DFT results

## gas-phase dissociative electron attachment e⁻ + GaMe3(OH2) → GaMe2(OH2) + CH3⁻
PBE0-D3(BJ)//ωB97X-D3(BJ) results
remark: not checked against measurements
reaction threshold energy from thermochemistry at 0 K: 3.27 eV